Computed values

Compound  Symmetry  Case  Method  Magnetic moment per atom [μB per atom]
Mn3NiN  P-4m2  -  TPSS  0.00
Fe₂IrPd  P4/mmm, No. 123  +1.6% biaxial strain parallel to (001)  revPBE  0.00
CoHg₅O₆  P3m1, No. 156  -  LAK  0.27
CoCu₃  Cmmm, No. 65  -  rSCAN  0.45
Fe₆CoPt  P4/mmm, No. 123  +3% biaxial strain parallel to (001)  DFT-PBEsol  2.27
CoPtNi₆  Fm3̄m, No. 225  -  DFT (r2SCAN)  0.77
NiAs-type CrSb  P63/mmc  -  WC  1.39
AgFeS₂O₈  C2/m, No. 12  -  PBE+U  0.00
HfVS₄  -  2D sheet  DFT (LDA)  0.11
CrPCl  P-6m2  at 2 GPa  DFT (LDA)  0.73
CaFeSi₂O₆  C2/c, No. 15  -  RPBE  0.40
Ca2TiMnO6  Fm-3m  on the lattice of Sr2TiMnO6  PBE+U  0.30
Ru₂CoSn  Fm3̄m, No. 225  -  DFT-PBEsol  0.68
BaSrRu₂O₆  Imm2, No. 44  -  DFT-PBE  0.38
NaSrNiO₃  Cmce, No. 64  -  PBE+U  0.00
Cr₃Mn₃Zn₂C₂  P4̄m2, No. 115  -  r2SCAN+rVV10  1.58